PdNi₇ (space group Pmmm), biaxially strained by +0.75% in the (001) plane
functional: PBE
volume: 11.6 Å³ per atom

HfZrNb₂Si₄ (space group Pmm2)
functional: PBEsol
calculated band gap: 0.00 eV

Ta₅P₆ (space group P6₃/mcm)
functional: PW91
remark: doubtful: it includes the strain energy of another functional's geometry
energy of formation: -0.57 eV per atom

hafnium titanate (space group P2/c), (001) in-plane biaxial strain of +1.6%, no out-of-plane cell relaxation
functional: PBE
mean distance to the nearest neighbour: 1.957 Å
shortest distance from Hf to its first shell of neighbours: 2.053 Å
longest distance from Hf to its first shell of neighbours: 2.256 Å

Ge₃Si₃N₈ (space group Pm), biaxially strained by -0.75% in the (100) plane
functional: PBEsol
lattice constant a: 7.847 Å
lattice constant b: 2.973 Å
lattice constant c: 7.773 Å
density: 4.348 g/cm³
mean distance to the nearest neighbour: 1.759 Å
shortest distance from Ge to its first shell of neighbours: 1.802 Å

CsPbBr2I (space group Imma), C2/m order
functional: PET-OMat-S (machine-learned potential)
energy of formation: -1.33 eV per atom

TiGeSi2N4O2 (space group P1)
functional: PBEsol
longest distance from O to its first shell of neighbours: 1.797 Å

Sn₂BiBr (space group Amm2), under 1.5 GPa
functional: LDA
remark: doubtful: it relaxed to a cell whose proportions differ from the given one's by over 8%
density of states within about 0.2 eV of the Fermi level: 0.413 states/eV per atom
mean Fermi velocity: 7.555 10⁵ m/s